First-principles data

Formula & Space group & Case & Method & Remark & Result \\
\hline
MgZnPtO$_{4}$ & Imma, #74 & temperature: 300 & Boltzmann equation in the hybrid HSE06 & - & average lattice thermal conductivity at 300 K from the Boltzmann transport equation (HSE06) 33.82 W m⁻¹ K⁻¹; lattice thermal conductivity along the least conductive direction at 300 K (BTE, HSE06) 25.04 W m⁻¹ K⁻¹; lattice thermal conductivity anisotropy ratio κ$_{max}$/κ$_{min}$ at 300 K (BTE, HSE06) 1.99; average phonon linewidth-to-frequency ratio at 300 K from the Boltzmann transport equation with HSE06 0.80 %; HSE06 BTE fraction of phonon thermal conductivity arising from intermode tunneling at 300 K 1.00 % \\
PrCrSe3 & Pnma & - & r²SCAN+rVV10 & - & formation energy per atom -1.55 eV/atom \\
SrZrN$_{2}$ & R-3m, #166 & - & hybrid DFT (HSE06) & - & BTE-calculated κ$_{latt}$ in the direction of easiest heat flow at 300 K (DFT-HSE06) 5.52 W m⁻¹ K⁻¹ \\
Sc4AgCd3 & P4/mmm & - & DFT (r2SCAN) & - & magnetic moment per atom 0.00 μB/atom \\
WMo2O6 & P21/c & temperature: 300 & Boltzmann equation in r²SCAN & without scattering by electrons; metallic, and in good metals electrons carry most of the heat; the lattice part leaves out scattering by electrons, so may be too high & lattice thermal conductivity (κ$_{xx}$ + κ$_{yy}$ + κ$_{zz}$)/3 at 300 K in r2SCAN 26.42 W m⁻¹ K⁻¹; minimum principal component of κ$_{ph}$(300 K) from the BTE at the r²SCAN level 20.73 W m⁻¹ K⁻¹; lattice thermal conductivity anisotropy ratio κ$_{max}$/κ$_{min}$ at 300 K (BTE, r2SCAN) 1.49 \\
Cu$_{2}$CoSiO$_{5}$ & C2/m, #12 & - & r²SCANh & - & site magnetic moment (max.) 2.60 Bohr magnetons; net magnetization 0.00 T; lowest energy among non-FM spin configurations, referenced to FM -5 meV per magnetic atom \\
U$_{2}$NiGe$_{2}$ & C2/m, #12 & (2 0 -1) face & DFT (r2SCAN) & - & surface energy γ 1.07 J/m² \\
Sc$_{5}$SiSe$_{5}$ & Cm, #8 & spin-orbit: if heavy & linear response in r²SCAN & - & electron-phonon coupling parameter λ$_{el}$-ph 0.18 \\